| compound | symmetry | theory | result |
|---|---|---|---|
| Au2Ca3Si3 | Cmcm, No. 63 | r2SCAN meta-GGA | number of electrons in occupied 5d states per Au atom 9.7; EF-referenced center of mass of the occupied Au 5d partial DOS -5.25 eV; number of electrons in occupied 3p states per Si atom 3.6; EF-referenced center of mass of the occupied Si 3p partial DOS -2.47 eV |
| Mo5WTa6 | Immm, No. 71 | r2SCAN meta-GGA | average net Bader charge per Ta atom 0.58 e; average net Bader charge per W atom -0.84 e; average net Bader charge per Mo atom -0.53 e |
| Zr2InS4 | P2/m, No. 10 | r2SCAN+rVV10 | In 5s contribution to N(EF) in states per eV per In atom 0.034; In 5p contribution to N(EF) in states per eV per In atom 0.24; Zr 4d contribution to N(EF) in states per eV per Zr atom 0.83; S 3p contribution to N(EF) in states per eV per S atom 0.095 |
| IrSc2Li | Fm-3m, No. 225 | r2SCAN meta-GGA | wavelength of the dip in R(λ) 480 nm; reflectance at the dip 35 % |